NiAs (No. 8) by r2SCAN meta-GGA → DOS within ~0.4 eV of EF 0.486 states/eV per atom
Ni3Co2Si10 (No. 71) by DFT-LDA → DOS within ~0.4 eV of EF 0.164 states/eV per atom
NiAl2 (P-3m1), Sn substituting for Al, 1 in 18 by r2SCAN meta-GGA → DOS within ~0.4 eV of EF 0.407 states/eV per atom
CdGeP2 (R3m) by DFT (PBEsol) → DOS within ~0.4 eV of EF 0.270 states/eV per atom
CuPtAg (No. 156) by DFT (PBEsol) → DOS within ~0.4 eV of EF 0.372 states/eV per atom
NbMoC2 (Pmm2) by r2SCAN meta-GGA → DOS within ~0.4 eV of EF 0.570 states/eV per atom
SnGa2Ag9 (No. 164) by r2SCAN meta-GGA → DOS within ~0.4 eV of EF 0.303 states/eV per atom, highest zone-center phonon frequency of the computed cell 160.0 1/cm
AlLa6Mg (No. 123), Sn-on-Mg substitution, substituted fraction x = 1/4 by DFT (PBEsol) → DOS within ~0.4 eV of EF 1.243 states/eV per atom
IrO2 (No. 205) by DFT (PBEsol) → DOS within ~0.4 eV of EF 0.612 states/eV per atom
SnZrS2Te2, two-dimensional (2D) nanosheet by PW91 → DOS within ~0.4 eV of EF 0.297 states/eV per atom
PtWS3Te (No. 156) by r²SCAN+rVV10 → DOS within ~0.4 eV of EF 0.410 states/eV per atom
SiSn (No. 156), P-on-Si substitution (next to 4 Si), substituted fraction x = 1/12 by r²SCAN+rVV10 → DOS within ~0.4 eV of EF 0.189 states/eV per atom
MoWGeSi3 (No. 11) by DFT (PBE) → DOS within ~0.4 eV of EF 0.165 states/eV per atom
Nb3TaSe8 (No. 10), neutral missing Se atom (site 4 of 4), supercell size: 24 atoms by r2SCAN meta-GGA → DOS within ~0.4 eV of EF 0.568 states/eV per atom
Ti3ZrSi4 (No. 6) by vdW-DF-cx → DOS within ~0.4 eV of EF 0.373 states/eV per atom
ZrHf4N5 (No. 139), O-on-N substitution (next to 2 Hf and 4 Zr), with 20% oxygen by optB86b-vdW → DOS within ~0.4 eV of EF 0.331 states/eV per atom